Simulation summary

With RPBE, we obtain for YScSb4 in Amm2 a theoretical band gap of 0.00 eV.
Calculations on Hf5N5O2 in C2/m with rSCAN yield a theoretical band gap of 0.00 eV.